Computed values

| Formula | System | Functional | Remark | Bond dissociation energy at 0 K [eV] |
|---|---|---|---|---|
| the gas-phase dissociation SnCl2(NHMe2) → SnCl(NHMe2) + Cl | - | ωB97M-V//ωB97X-D3(BJ) | not checked against measurements | 4.19 |
| unimolecular decomposition of CoHF₂(g) to CoF₂(g) and H(g) | - | CCSD(T)//ωB97X-D3(BJ) | not checked against measurements; spin-contaminated | 1.31 |
| unimolecular decomposition of ZrF₂Cl(g) to ZrFCl(g) and F(g) | - | CCSD(T)//ωB97X-D3(BJ) | not checked against measurements | 6.95 |
| gas-phase dissociation MeNO2 → CH2NO2 + H | parent molecule: nitromethane | B2GP-PLYP-D3(BJ)//ωB97X-D3(BJ) | not checked against measurements | 4.21 |
| unimolecular decomposition of MoBr(CO)₂(g) to Mo(CO)₂(g) and Br(g) | - | ωB97M-V//ωB97X-D3(BJ) | not checked against measurements; a ground state's spin is unsure | 3.80 |
| gas-phase dissociation GaEt2 → GaEt + C2H5 | - | B2GP-PLYP-D3(BJ)//ωB97X-D3(BJ) | not checked against measurements | 1.23 |
| gas-phase dissociation Ru(CO)4(thf) → Ru(CO)3(thf) + CO | thf: tetrahydrofuran | B2GP-PLYP-D3(BJ)//ωB97X-D3(BJ) | not checked against measurements | 1.08 |
| unimolecular decomposition of RuS₃(g) to RuS₂(g) and S(g) | - | B2GP-PLYP-D3(BJ)//ωB97X-D3(BJ) | not checked against measurements; a ground state's spin is unsure | 4.75 |
| gas-phase dissociation Si(CH2Ph)F3 → Si(CH2Ph)F2 + F | - | ωB97M-V//ωB97X-D3(BJ) | not checked against measurements | 7.03 |
| unimolecular decomposition of IrF₂(OH)(g) to IrF(OH)(g) and F(g) | - | B2GP-PLYP-D3(BJ)//ωB97X-D3(BJ) | not checked against measurements | 3.39 |
| unimolecular decomposition of MoF₃Cl₃(g) to MoF₂Cl₃(g) and F(g) | - | PBE0-D3(BJ)//ωB97X-D3(BJ) | not checked against measurements | 2.91 |
| gas-phase dissociation SiHMe2Cl → SiHMeCl + CH3 | - | B2GP-PLYP-D3(BJ)//ωB97X-D3(BJ) | not checked against measurements | 3.85 |
| the gas-phase dissociation HfCpCl3 → HfCl3 + Cp | - | B2GP-PLYP-D3(BJ)//ωB97X-D3(BJ) | not checked against measurements | 4.69 |
| the gas-phase dissociation RuCp(CO) → RuCp + CO | - | B2GP-PLYP-D3(BJ)//ωB97X-D3(BJ) | not checked against measurements | 2.48 |
| gas-phase dissociation GaBr3(NHMe2) → GaBr3 + HNMe2 | - | r2SCAN-D4//ωB97X-D3(BJ) | not checked against measurements | 1.53 |
| loss of OH from SnH₂(OH)₂ to give SnH₂(OH) in the gas phase | - | r2SCAN-D4//ωB97X-D3(BJ) | not checked against measurements | 3.79 |
| unimolecular decomposition of SeO₂(OH)₂(g) to SeO(OH)₂(g) and O(g) | - | ωB97M-V//ωB97X-D3(BJ) | not checked against measurements | 2.39 |
| gas-phase dissociation Hdmae → (CH3)2NCH2CH2 + OH | parent molecule: 2-dimethylaminoethanol | CCSD(T)//ωB97X-D3(BJ) | not checked against measurements | 4.06 |
| gas-phase dissociation Ru(dmpd) → Ru + dmpd | dmpd: 2,4-dimethylpentadienyl | PBE0-D3(BJ)//ωB97X-D3(BJ) | not checked against measurements; an atom's spin-orbit lowering may be too small | 2.88 |
| unimolecular decomposition of CrOCl₃(g) to CrCl₃(g) and O(g) | - | ωB97M-V//ωB97X-D3(BJ) | not checked against measurements; unsure, as CCSD(T) disagrees | 3.54 |
| gas-phase dissociation TaO(OMe)2 → TaO(OMe) + OCH3 | - | B2GP-PLYP-D3(BJ)//ωB97X-D3(BJ) | not checked against measurements | 5.14 |
| gas-phase dissociation Rh(CNMe) → Rh + CNMe | CNMe: methyl isocyanide | ωB97M-V//ωB97X-D3(BJ) | not checked against measurements; a ground state's spin is unsure; an atom's spin-orbit lowering may be too small | 2.11 |
| unimolecular decomposition of IrO₂F₂(g) to IrOF₂(g) and O(g) | - | CCSD(T)//ωB97X-D3(BJ) | not checked against measurements; some of this molecule's thresholds have a large triples correction | 3.18 |
| loss of CO from CoCl(CO)₂ to give CoCl(CO) in the gas phase | - | B2GP-PLYP-D3(BJ)//ωB97X-D3(BJ) | not checked against measurements | 0.89 |
| gas-phase dissociation Ru(C4H6)(CO)2 → Ru(CO)2 + 1,3-C4H6 | ligand: butadiene | r2SCAN-D4//ωB97X-D3(BJ) | not checked against measurements | 2.78 |
| gas-phase dissociation BCl2(StBu) → BCl2 + StBu | - | B2GP-PLYP-D3(BJ)//ωB97X-D3(BJ) | not checked against measurements | 4.37 |
| unimolecular decomposition of PFCl₂(g) to PFCl(g) and Cl(g) | - | r2SCAN-D4//ωB97X-D3(BJ) | not checked against measurements | 3.45 |
| the gas-phase dissociation Co(SiCl3)(CO) → Co(CO) + SiCl3 | - | ωB97M-V//ωB97X-D3(BJ) | not checked against measurements; spin-contaminated | 3.12 |
| gas-phase dissociation Mg(vinyl)Cl → Mg(vinyl) + Cl | - | B2GP-PLYP-D3(BJ)//ωB97X-D3(BJ) | not checked against measurements | 4.82 |
| unimolecular decomposition of CH₂(SiH₃)₂(g) to SiH₃CH₂SiH₂(g) and H(g) | parent molecule: 1,3-disilapropane | r2SCAN-D4//ωB97X-D3(BJ) | not checked against measurements | 3.70 |
| gas-phase dissociation SiCpF2 → SiCpF + F | - | CCSD(T)//ωB97X-D3(BJ) | not checked against measurements | 4.38 |
| gas-phase dissociation Hdmpd → dmpd + H | parent molecule: 2,4-dimethyl-1,3-pentadiene, dmpd: 2,4-dimethylpentadienyl radical | B2GP-PLYP-D3(BJ)//ωB97X-D3(BJ) | not checked against measurements; spin-contaminated | 3.56 |